Simulation summary

With HSE06, we obtain for Cs2KMoBr3Cl3 [Fmm2] (remark: doubtful: the cell and its end members may not have kept one structure) a ΔE_mix vs. Fm3̄m Cs₂KMoBr₆ and Fm3̄m Cs₂KMoCl₆ of 2.762 meV/atom.